Computed values

[r2SCAN+rVV10//rev-vdW-DF2] cyclopentadienyl on the Mo(110) surface, 1.12 nm² surface supercell (remark: not checked against measurements): average formation energy per adsorbate with respect to CH₄ and H₂ gases, 0.9 adsorbates/nm² = 4.03 eV, average formation energy per adsorbate with respect to CH₄ and H₂ gases, 1.8 adsorbates/nm² = 4.03 eV, average formation energy per adsorbate with respect to CH₄ and H₂ gases, 2.7 adsorbates/nm² = 4.11 eV, average formation energy per adsorbate with respect to CH₄ and H₂ gases, 3.6 adsorbates/nm² = 4.15 eV
[rev-vdW-DF2] an adlayer of EtCp on Ni/Si-terminated NiSi(010) (axes b < a < c), 1.73 nm² cell (remark: not checked against measurements): average formation energy per adsorbate with respect to CH₄ and H₂ gases, 0.6 adsorbates/nm² = 5.16 eV, average formation energy per adsorbate with respect to CH₄ and H₂ gases, 1.2 adsorbates/nm² = 5.30 eV, average formation energy per adsorbate with respect to CH₄ and H₂ gases, 1.7 adsorbates/nm² = 5.40 eV, average formation energy per adsorbate with respect to CH₄ and H₂ gases, 2.3 adsorbates/nm² = 5.56 eV, average formation energy per adsorbate with respect to CH₄ and H₂ gases, 2.9 adsorbates/nm² = 5.80 eV, average formation energy per adsorbate with respect to CH₄ and H₂ gases, 3.5 adsorbates/nm² = 5.96 eV
[rev-vdW-DF2] an adlayer of CN on Si-terminated NbSi2(10-12), 1.53 nm² cell (remark: not checked against measurements; the surface itself rearranges): coverage-dependent average formation energy per adsorbate, θ = 10.4 nm⁻², relative to CH₄, NH₃ and H₂ in the gas phase = 2.40 eV
[RPBE//rev-vdW-DF2] Si-terminated TiSi(210) (unit cell with b < c < a) with an adsorbed layer of CHC, 0.97 nm² surface supercell (remark: not checked against measurements): average formation energy per adsorbate with respect to CH₄ and H₂ gases, 1.0 adsorbates/nm² = 3.53 eV, average formation energy per adsorbate with respect to CH₄ and H₂ gases, 2.1 adsorbates/nm² = 3.53 eV, average formation energy per adsorbate with respect to CH₄ and H₂ gases, 3.1 adsorbates/nm² = 3.54 eV, average formation energy per adsorbate with respect to CH₄ and H₂ gases, 4.1 adsorbates/nm² = 3.55 eV
[optB88-vdW//rev-vdW-DF2] adlayer of RuCp on Ru(10-15), 1.69 nm² surface supercell (remark: not checked against measurements; a forced packing, past saturation): adlayer formation energy per adsorbate at 4.7/nm², with bulk Ru, gaseous CH₄ and gaseous H₂ as reference states = 5.07 eV
[optB88-vdW//rev-vdW-DF2] adsorption layer of CHC on the (021) facet of TiSi₂ (C49 phase, silicon termination, cell edges a < c < b), 1.36 nm² surface supercell (remark: not checked against measurements; the surface itself rearranges): average formation energy per adsorbate with respect to CH₄ and H₂ gases, 15.5 adsorbates/nm² = 3.58 eV
[optB88-vdW//rev-vdW-DF2] adsorbed layer of C atoms on Rh(111), 1.01 nm² surface supercell: average formation energy per adsorbate with respect to CH₄ and H₂ gases, 11.9 adsorbates/nm² = 2.55 eV
[r2SCAN+rVV10//rev-vdW-DF2] NH₂-covered Al-terminated θ-CuAl₂(001), 1.46 nm² surface supercell (remark: not checked against measurements; the surface itself rearranges; at best metastable in rev-vdW-DF2; may be far too high, as forms that rebuild the surface were set aside): average formation energy per adsorbate with respect to NH₃ and H₂ gases, 14.4 adsorbates/nm² = -0.69 eV
[r2SCAN+rVV10//rev-vdW-DF2] an adlayer of atomic F on Si-terminated IrSi(011) (axes b < a < c), 1.57 nm² cell (remark: not checked against measurements; the surface itself rearranges; at best metastable in rev-vdW-DF2; may be far too high, as forms that rebuild the surface were set aside): integral formation energy per adsorbate at 12.7 nm⁻², referred to gaseous F₂ = -3.71 eV
[optB88-vdW//rev-vdW-DF2] CH₃C adlayer on the Al-terminated Al₃Ta(110) surface, 1.4 nm² surface supercell (remark: not checked against measurements): average formation energy per adsorbate with respect to CH₄ and H₂ gases, 0.7 adsorbates/nm² = 1.98 eV, average formation energy per adsorbate with respect to CH₄ and H₂ gases, 2.9 adsorbates/nm² = 1.98 eV, average formation energy per adsorbate with respect to CH₄ and H₂ gases, 4.3 adsorbates/nm² = 2.00 eV, average formation energy per adsorbate with respect to CH₄ and H₂ gases, 5.7 adsorbates/nm² = 2.16 eV
[optB88-vdW//rev-vdW-DF2] Al₃Sc(111) (Al/Sc-terminated) with an acac adlayer, 1.16 nm² cell, acac: acetylacetonate (remark: not checked against measurements; at best metastable in rev-vdW-DF2; a forced packing, past saturation): coverage-dependent average formation energy per adsorbate, θ = 5.2 nm⁻², relative to CH₄, H₂O and H₂ in the gas phase = 4.34 eV
[optB88-vdW//rev-vdW-DF2] CN overlayer on tetragonal MoSi₂(110) (mixed Mo/Si termination), 1.25 nm² surface supercell (remark: not checked against measurements): coverage-dependent average formation energy per adsorbate, θ = 0.8 nm⁻², relative to CH₄, NH₃ and H₂ in the gas phase = 2.15 eV, coverage-dependent average formation energy per adsorbate, θ = 2.4 nm⁻², relative to CH₄, NH₃ and H₂ in the gas phase = 2.23 eV, coverage-dependent average formation energy per adsorbate, θ = 5.6 nm⁻², relative to CH₄, NH₃ and H₂ in the gas phase = 2.37 eV, coverage-dependent average formation energy per adsorbate, θ = 6.4 nm⁻², relative to CH₄, NH₃ and H₂ in the gas phase = 2.41 eV
[rev-vdW-DF2] SiH₃ adlayer on the Si-terminated NiSi₂(111) surface, 1.15 nm² surface supercell (remark: not checked against measurements): average formation energy per adsorbate with respect to SiH₄ and H₂ gases, 0.9 adsorbates/nm² = -0.65 eV, average formation energy per adsorbate with respect to SiH₄ and H₂ gases, 2.6 adsorbates/nm² = -0.61 eV, average formation energy per adsorbate with respect to SiH₄ and H₂ gases, 4.3 adsorbates/nm² = -0.58 eV, average formation energy per adsorbate with respect to SiH₄ and H₂ gases, 5.2 adsorbates/nm² = -0.52 eV, average formation energy per adsorbate with respect to SiH₄ and H₂ gases, 6.1 adsorbates/nm² = -0.48 eV, average formation energy per adsorbate with respect to SiH₄ and H₂ gases, 6.9 adsorbates/nm² = -0.39 eV
[r2SCAN+rVV10//rev-vdW-DF2] Si-terminated PtSi(011) bearing a CN adlayer (axes b < a < c), 1.58 nm² surface supercell (remark: not checked against measurements; the surface itself rearranges; at best metastable in rev-vdW-DF2; a forced packing, past saturation): coverage-dependent average formation energy per adsorbate, θ = 10.8 nm⁻², relative to CH₄, NH₃ and H₂ in the gas phase = 3.40 eV
[optB88-vdW//rev-vdW-DF2] copper (111) surface with adsorbed CH, 0.9 nm² surface supercell (remark: the surface itself rearranges): average formation energy per adsorbate with respect to CH₄ and H₂ gases, 6.7 adsorbates/nm² = 2.44 eV, average formation energy per adsorbate with respect to CH₄ and H₂ gases, 10.0 adsorbates/nm² = 2.60 eV
[rev-vdW-DF2] adlayer of acac on Sc/Si-terminated ScSi(010) (axes c < a < b), 1.16 nm² cell, acac: acetylacetonate (remark: not checked against measurements; the program warned about an electronic state; may be far too high, as forms that rebuild the surface were set aside): coverage-dependent average formation energy per adsorbate, θ = 4.3 nm⁻², relative to CH₄, H₂O and H₂ in the gas phase = 2.95 eV
[optB88-vdW//rev-vdW-DF2] an adlayer of CN on Si-terminated TaSi2(10-12), 1.53 nm² cell (remark: not checked against measurements; the surface itself rearranges): coverage-dependent average formation energy per adsorbate, θ = 5.2 nm⁻², relative to CH₄, NH₃ and H₂ in the gas phase = 2.02 eV
[optB88-vdW//rev-vdW-DF2] CN adlayer on the Al-terminated Al₃Ti(110) surface, 1.4 nm² surface supercell (remark: not checked against measurements; the surface itself rearranges): coverage-dependent average formation energy per adsorbate, θ = 2.9 nm⁻², relative to CH₄, NH₃ and H₂ in the gas phase = 1.65 eV, coverage-dependent average formation energy per adsorbate, θ = 4.3 nm⁻², relative to CH₄, NH₃ and H₂ in the gas phase = 1.66 eV
[RPBE//rev-vdW-DF2] CH₃O overlayer on CoSi(100) with both Co and Si exposed, 1.17 nm² surface supercell (remark: not checked against measurements; the surface itself rearranges; at best metastable in rev-vdW-DF2; may be far too high, as forms that rebuild the surface were set aside): coverage-dependent average formation energy per adsorbate, θ = 12.8 nm⁻², relative to CH₄, H₂O and H₂ in the gas phase = 2.46 eV
[optB88-vdW//rev-vdW-DF2] an adlayer of acac on Si-terminated CoSi2(111), 1.49 nm² cell, acac: acetylacetonate (remark: not checked against measurements; the surface itself rearranges; the thin slab's top layer has slid): coverage-dependent average formation energy per adsorbate, θ = 4.7 nm⁻², relative to CH₄, H₂O and H₂ in the gas phase = 4.50 eV, coverage-dependent average formation energy per adsorbate, θ = 5.4 nm⁻², relative to CH₄, H₂O and H₂ in the gas phase = 4.74 eV
[optB88-vdW//rev-vdW-DF2] an adlayer of HCOO on Ir(111), 1.03 nm² cell: coverage-dependent average formation energy per adsorbate, θ = 8.7 nm⁻², relative to H₂O, CH₄ and H₂ in the gas phase = 1.22 eV, coverage-dependent average formation energy per adsorbate, θ = 9.7 nm⁻², relative to H₂O, CH₄ and H₂ in the gas phase = 1.50 eV
[RPBE//rev-vdW-DF2] N(CH₃)₂ overlayer on Ti₅Si₃(0001) with both Si and Ti exposed, 1.44 nm² surface supercell (remark: not checked against measurements; its magnetic state may differ from rev-vdW-DF2's): coverage-dependent average formation energy per adsorbate, θ = 4.2 nm⁻², relative to CH₄, NH₃ and H₂ in the gas phase = 2.08 eV
[rev-vdW-DF2] overlayer of OH on Si-terminated MnP-type RhSi(011) (axes b < a < c), 1.58 nm² surface supercell (remark: not checked against measurements; the surface itself rearranges; at best metastable in rev-vdW-DF2): average formation energy per adsorbate with respect to H₂O and H₂ gases, 13.9 adsorbates/nm² = -0.62 eV
[RPBE//rev-vdW-DF2] an adlayer of NH on Al/Co-terminated CoAl(110), 0.91 nm² cell (remark: not checked against measurements; the surface itself rearranges; may be far too high, as forms that rebuild the surface were set aside): average formation energy per adsorbate with respect to NH₃ and H₂ gases, 15.4 adsorbates/nm² = 0.99 eV
[r2SCAN+rVV10//rev-vdW-DF2] layer of atomically adsorbed nitrogen on the Si termination of ZrSi₂(021) (axis convention c < a < b), 0.92 nm² surface supercell (remark: not checked against measurements; the surface itself rearranges; at best metastable in rev-vdW-DF2; lies above a mixture of thinner and denser layers in rev-vdW-DF2): integral formation energy per adsorbate at 15.3 nm⁻², referred to gaseous N₂ = -1.11 eV
[r2SCAN+rVV10//rev-vdW-DF2] adsorbed layer of I atoms on Co(0001), 0.85 nm² surface supercell (remark: not checked against measurements): integral formation energy per adsorbate at 1.2 nm⁻², referred to gaseous I2 = -2.38 eV, integral formation energy per adsorbate at 2.4 nm⁻², referred to gaseous I2 = -2.32 eV, integral formation energy per adsorbate at 3.5 nm⁻², referred to gaseous I2 = -2.32 eV, integral formation energy per adsorbate at 4.7 nm⁻², referred to gaseous I2 = -2.33 eV, integral formation energy per adsorbate at 5.9 nm⁻², referred to gaseous I2 = -2.13 eV, integral formation energy per adsorbate at 7.1 nm⁻², referred to gaseous I2 = -1.93 eV
[RPBE//rev-vdW-DF2] CN-covered N-terminated ε-TaN(101̄1) surface, 1.12 nm² surface supercell (remark: not checked against measurements): coverage-dependent average formation energy per adsorbate, θ = 10.7 nm⁻², relative to CH₄, NH₃ and H₂ in the gas phase = 2.99 eV